DFT results

When NS3F (space group Pc) is calculated with r²SCANh, the computed energy band gap is 3.0 eV. When Yb3InN2 (space group P63/mmc) is calculated with PET-OMat-S (machine-learned potential) (remark: doubtful: it relaxed to a cell whose proportions differ from the given one's by over 8%), the second-order elastic constant C44 is 58.51 GPa, the Poisson's ratio from the Hill-averaged bulk and shear moduli is 0.233, the vL (polycrystal) is 4.323 km s⁻¹, the transverse elastic wave velocity in the polycrystal is 2.552 km s⁻¹ and the Debye temperature from elastic constants is 322.9 K. We ran MS2 on Li2SiWO6 (space group R3) and found that its hole eff. mass (directional harmonic avg.) is 2.349 m_0. When Y2CoNi4Si3 (space group P-4m2) is calculated with PBEsol, the density of states within about 0.2 eV of the Fermi energy is 0.826 states/eV per atom, the DOS spin polarization near EF is -21.05 %, the maximum spin magnetic moment on a single atom is 1.493 μ_B, the MAE (positive for easy axis) is -0.041 meV atom⁻¹, the volumetric magnetocrystalline anisotropy Kmc (positive for easy axis, negative for easy plane) is -0.456 MJ/m³ and the orbital part of the moment on the most strongly magnetic element is 0.101 μ_B. We ran HSE06 on TiMo2CrN4 (space group P3m1) and found that its computed energy band gap is 0.0 eV. We ran r2SCAN on Cs2CeCl6 (space group P-3m1) and found that its isotropic shear modulus μ (Hill approximation) is 7.43 GPa, its E_VRH is 19.12 GPa, its second-order elastic constant C11 is 27.67 GPa, its second-order elastic constant C12 is 10.70 GPa and its second-order elastic constant C13 is 8.83 GPa. We ran r2SCAN on stannite Cu2ZnGeSe4 (space group I-42m) (+3% uniaxial strain along [110]) and found that its average strain perpendicular to the loading direction is -0.892 %. We ran LAK on PS2 (space group C2) (remark: doubtful: it includes the strain energy of another functional's geometry) and found that its formation enthalpy is -0.2 eV per atom.